Simulation summary

Q: What does PBE+D3(BJ) give for Pt2SSe3 in C2/m?
A: The density of states within about 0.4 eV of the Fermi level is 0.233 states/eV per atom.